- PtTe5 (P-3m1): r2SCAN+D4 B0 33 GPa
- IrPtZn2 intermetallic (P4/mmm), (111) facet: RPBE RPBE adsorption energy of CO -2.23 eV